First-principles data

monoclinic ZrO₂ in P2₁/c, No. 14, F replacing O paired with Y replacing Zr (F(O)–Y(Zr)), charge -1, spin 1/2, on the O site with 3 Zr at a mean 2.09 Å, about C1 symmetry, nucleus: Zr with 6 O at 2.09 to 2.30 Å and 1 F at 2.18 Å, with the most spin / DD-PBE0 on HSE06 geometries (remark: hardly checked against measurements for such a metal; the orbital term is left out, and may be large; the isotropic part lacks core polarization) / Zr-91 spin-dipolar hyperfine constant A_dip (A∥ = A_iso + 2A_dip) -10.7 MHz
zircon-type ZrSiO₄, Al replacing Si paired with P replacing Si (Al(Si)–P(Si)), charge +1, spin 1/2, about Cs symmetry, nucleus: Zr with 8 O at 2.07 to 2.30 Å, 2.23 Å from the atom with the most spin / r²SCAN on HSE06 geometries (remark: the isotropic part lacks core polarization; in a test radical the isotropic part was over 25% off the all-electron value) / Zr-91 spin-dipolar hyperfine constant A_dip (A∥ = A_iso + 2A_dip) 0.53 MHz